Within HSE, Nb3Mo2CrC5N in No. 8 (remark: not the ground state; doubtful: the cell isn't fully relaxed) is found to have a computed band-gap energy of 0.00 eV.
Within r2SCAN+D4, a neutral Zn vacancy in ZnBiInS4 in Imma (28-atom cell) (remark: doubtful: the moment doesn't fit the electron count, so bands are partly filled on this k-mesh) is found to have a total spin magnetic moment of the cell of 0.870 μB and a highest spin moment of any atom of 0.063 μB.